[DD-RSH-CAM] arsenopyrite-type RuSbS, interstitial H (H_{i}): E(1+/0) - E_VBM = 0.86 eV, E_CBM - E(1+/0) = 0.45 eV, E(0/1-) - E_VBM = 0.99 eV, E_CBM - E(0/1-) = 0.32 eV
[r²SCAN with HSE06 band edges] trizinc diarsenate (P21/c, No. 14), native O interstitial (O_{i}): E(2+/1+) - E_VBM = 1.60 eV, E_CBM - E(2+/1+) = 2.78 eV, E(1+/0) - E_VBM = 1.65 eV, E_CBM - E(1+/0) = 2.73 eV, E(0/2-) - E_VBM = 2.80 eV, E_CBM - E(0/2-) = 1.58 eV
[HSE06] indium mononitride (F-43m, No. 216), native N interstitial (N_{i}) (remark: further charges may be stable): E(2+/1+) - E_VBM = 0.36 eV, E_CBM - E(2+/1+) = 0.11 eV
[r2SCAN] rhombohedral perovskite lanthanum aluminium oxide, Mg-for-Al substitution complexed with a N-for-O substitution (Mg_{Al}–N_{O}): E(4+/3+) - E_VBM = -0.34 eV, E(3+/2+) - E_VBM = 0.48 eV, E(1-/2-) - E_VBM = 1.53 eV
[r²SCAN with HSE06 band edges] HfO2 (Pca21), Gd on Hf's site (remark: 4f levels left out): E(0/1-) - E_VBM = 0.85 eV, E_CBM - E(0/1-) = 5.23 eV
[r2SCAN] amorphous TiO2, Pd on Ti's site, mean over sites (remark: the same calculation in HSE06 failed its lab check; a learned potential made the glass): E(2-/4-) - E_VBM = 2.75 eV
[HSE06] 3R-moly disulfide, Ta-for-Mo substitution (Ta_{Mo}): E(0/1-) - E_VBM = 0.08 eV, E_CBM - E(0/1-) = 1.20 eV
[HSE06] Zr2SeS3 (C2/m), Ni on Zr's site, site 4i at 0.25 0 0.12 (remark: further charges may be stable): E(0/1-) - E_VBM = 0.33 eV, E_CBM - E(0/1-) = 1.01 eV, E(1-/2-) - E_VBM = 0.71 eV, E_CBM - E(1-/2-) = 0.63 eV
[r²SCAN with HSE06 band edges] Ba2InGaO5 (Imma, No. 74), La-for-Ba substitution (La_{Ba}) (remark: further charges may be stable): E(1+/0) - E_VBM = 2.89 eV, E_CBM - E(1+/0) = 0.02 eV
[HSE06] strontium metaborate (Pbcn, No. 60), Be-for-B substitution (Be_{B}) (remark: further charges may be stable): E(1+/0) - E_VBM = 0.47 eV, E_CBM - E(1+/0) = 6.36 eV
[HSE06] α-germanium, divacancy (Va_{Ge}–Va_{Ge}): E(2-/3-) - E_VBM = 0.45 eV, E_CBM - E(2-/3-) = 0.30 eV, E(3-/4-) - E_VBM = 0.65 eV, E_CBM - E(3-/4-) = 0.10 eV
[r²SCAN with HSE06 band edges] ZnAu2F8 (P21/c, No. 14), S-for-F substitution (S_{F}), site 4e at 0.44 0.7 0.28: E(2+/1+) - E_VBM = 0.22 eV
[DD-RSH-CAM] SrLaSbTe (R3m, No. 160), vacant Te site (Va_{Te}) (remark: further charges may be stable): E(2+/1+) - E_VBM = 0.65 eV, E_CBM - E(2+/1+) = 0.28 eV
[HSE06] Cu2InBSe4 (I-4, No. 82), antisite In on the Cu sublattice (In_{Cu}), site 2c at 0 0.5 0.25: E(2+/1+) - E_VBM = 1.00 eV, E_CBM - E(2+/1+) = 0.72 eV, E(1+/0) - E_VBM = 1.00 eV, E_CBM - E(1+/0) = 0.71 eV
[DD-RSH-CAM] KAgHfTe2Se (P21/m, No. 11), vacant Ag site (Va_{Ag}): E(1+/0) - E_VBM = 0.01 eV, E_CBM - E(1+/0) = 0.78 eV, E(0/1-) - E_VBM = 0.04 eV, E_CBM - E(0/1-) = 0.75 eV
[r²SCAN+rVV10 with HSE06 band edges] Ba4Bi2O (I4mm, No. 107), Gd-for-Ba substitution (Gd_{Ba}), site 4b at 0 0.5 0.16 (remark: further charges may be stable; 4f levels left out): E(1+/0) - E_VBM = 1.06 eV, E_CBM - E(1+/0) = 0.01 eV
[HSE06] MgGeSb2 (I-42d), Sb on Ge's site: E(1+/0) - E_VBM = 0.89 eV, E_CBM - E(1+/0) = 0.11 eV
[r²SCAN with HSE06 band edges] Lu2WO6 (P2/c), W on Lu's site, site 4g at 0.3 0.32 0.92 (remark: further charges may be stable): E(3+/2+) - E_VBM = 3.34 eV, E_CBM - E(3+/2+) = 1.37 eV, E(2+/1+) - E_VBM = 3.44 eV, E_CBM - E(2+/1+) = 1.27 eV, E(1+/0) - E_VBM = 4.04 eV, E_CBM - E(1+/0) = 0.67 eV
[r²SCAN+rVV10 with HSE06 band edges] K3OI (Pm-3m, No. 221), vacant O site (Va_{O}) (remark: further charges may be stable): E(2+/1+) - E_VBM = 0.69 eV, E_CBM - E(1+/0) = 0.21 eV
[r²SCAN with HSE06 band edges] gamma-tungstia, native W interstitial (W_{i}) (remark: further charges may be stable): E(6+/5+) - E_VBM = 2.75 eV, E_CBM - E(6+/5+) = 0.15 eV, E(5+/4+) - E_VBM = 2.79 eV, E_CBM - E(5+/4+) = 0.11 eV, E(4+/3+) - E_VBM = 2.83 eV, E_CBM - E(4+/3+) = 0.07 eV
[r²SCAN+rVV10 with HSE06 band edges] alpha-mercury(II) sulfide, vacant S site (Va_{S}) (remark: further charges may be stable): E(2+/0) - E_VBM = 0.63 eV, E_CBM - E(2+/0) = 1.58 eV
[r²SCAN with HSE06 band edges] dolomite calcium magnesium dicarbonate (R-3, No. 148), native Ca interstitial (Ca_{i}) (remark: further charges may be stable): E(2+/1+) - E_VBM = 3.78 eV
[HSE06] BaGaAlTe4 (P4/nbm, No. 125), vanadium-for-Ga substitution: E(1+/0) - E_VBM = 0.00 eV, E_CBM - E(1+/0) = 1.66 eV, E(0/1-) - E_VBM = 1.52 eV, E_CBM - E(0/1-) = 0.14 eV
[HSE06] rock-salt lead monotelluride (Fm-3m, No. 225), Co-for-Pb substitution (Co_{Pb}): E(0/1-) - E_VBM = 1.01 eV, E_CBM - E(0/1-) = 0.14 eV
[r²SCAN with HSE06 band edges] magnesium imide (P6/m, No. 175), vacant Mg site (Va_{Mg}), site 6j at 0.07 0.43 0: E(1-/2-) - E_VBM = 2.53 eV, E_CBM - E(1-/2-) = 0.98 eV
[HSE06] melt-quenched amorphous Al50N50, Te-for-Al substitution (Te_{Al}), mean over sites (remark: this method failed its lab check in oxides; a learned potential made the glass): E(3+/2+) - E_VBM = 0.31 eV, E_CBM - E(3+/2+) = 3.21 eV
[r²SCAN with HSE06 band edges] ordered Zr0.5Ti0.5O2 (P2/c, No. 13), Nb-for-Ti substitution (Nb_{Ti}) (remark: further charges may be stable): E(1+/0) - E_VBM = 4.08 eV, E_CBM - E(1+/0) = 0.67 eV
[DD-RSH-CAM] zinc-blende BP (F-43m), interstitial P: E(1+/0) - E_VBM = 0.58 eV, E_CBM - E(1+/0) = 1.37 eV, E(0/1-) - E_VBM = 1.21 eV, E_CBM - E(0/1-) = 0.74 eV
[r²SCAN with HSE06 band edges] Ca2VO4Cl (Pbcm), V on Ca's site, site 4d at 0.36 0.53 0.25: E(3+/2+) - E_VBM = 0.42 eV
[HSE06] Sr2(NO3)(OH)3 (P-62m, No. 189), vacant H site (Va_{H}): E(1+/0) - E_VBM = 1.08 eV, E_CBM - E(1+/0) = 3.66 eV, E(0/1-) - E_VBM = 3.12 eV, E_CBM - E(0/1-) = 1.62 eV
[r²SCAN+rVV10 with HSE06 band edges] Ba2OTe (P4/nmm, No. 129), F-for-O substitution (F_{O}) (remark: further charges may be stable): E(1+/0) - E_VBM = 2.58 eV
[r²SCAN with HSE06 band edges] monazite-type lanthanum orthovanadate, vacant vanadium site (Va_{V}): E(2+/1+) - E_VBM = 2.17 eV, E(1+/0) - E_VBM = 2.32 eV